PBEsol gives randomly placed Ti atoms on Si sites in TiSi2 [Fddd] (6.2 per 100 lattice sites, or 9% of the Si sites) a typical nearest-neighbour Ti–Ti separation of 2.76 Å, a typical distance d(Ti–Si) to the closest Si atom of 2.54 Å and a typical nearest-neighbour Si–Si separation of 2.52 Å.